Al3Lu [#194]
functional: DFT-r2SCAN
volume: 18.4 Å^3/atom